Simulation summary

We ran DD-RSH-CAM on BaMgO2 [P4/nmm] and found that its theoretical VBM–CBM gap is 5.55 eV.
When tetragonal NbSiC [P4/nmm] is calculated with PET-MAD-S 1.6 (machine-learned potential), the formation energy is -0.16 eV/atom.
Measurements on Al0.5In0.5N (alloy, wurtzite, P63mc) find an optical gap of 2.56 eV (film, sputtered on sapphire, degenerate n-type 10^20-10^21 cm-3, Burstein-Moss shifted). We ran DSH on rhombohedral AlInN2 [R-3m] (biaxial ε∥ = -0.8%, (11-20) plane) and found that its theoretical smallest direct gap is 3.721 eV.
When Mg2Hg2SSe3 [P3m1] (-2% biaxial strain in the (10-10) plane) is calculated with r²SCAN, the theoretical VBM–CBM gap is 0.44 eV.